{"formula": "tantalum niobium carbide Ta2Nb3C4", "sg": "C2/m", "case": "(201) facet", "xc": "DFT-r2SCAN", "work function [eV]": 3.62}